First-principles data

[r²SCAN on r²SCAN+rVV10 geometries] a free-standing (001) film of 2 cation layers cut from polar orthorhombic (Pca21) HfO2, polar axis c, 1×2 cell, with 1 × (O²⁻ added on the positive face and O²⁻ taken off on the negative face) per 52 Å² cell, faces named by its polarization as cut (remark: not checked against measurements; the film left that phase as it relaxed, and what it became depends on the search; rough, as the bare film leaves this phase): per-pair energy of adding charges to the surfaces of the bare film (negative means energetically favourable) = -0.808 eV
[LDA on r²SCAN+rVV10 geometries] unsupported (101) nanosheet comprising 5 cationic layers of t-Hf0.5Zr0.5O2 (P42/nmc), 3.6 x 3.6 x 5.2 Å reference cell for hkl, interleaved Hf and Zr planes, top and bottom surfaces each with 3 HCl adsorbed per 45 Å² cell (remark: not checked against measurements; the bare film is only metastable; it may have no barrier to the lower form; only metastable): E_ads per HCl on the clean slab (negative if exothermic) = -1.621 eV
[one-shot HSE06 on r²SCAN+rVV10 orbitals and geometries] free-standing (101) slab of polar orthorhombic (Pca21) ZrO2 with 8 cation layers, polar axis ∥ c, double-sided HF adsorption at 1 per 37 Å² per face (remark: not checked against measurements; includes the effect of the field from its faces' net charge; the bare film is only metastable; it may have no barrier to the lower form; only metastable): E_ads per HF on the clean slab (negative if exothermic) = -2.690 eV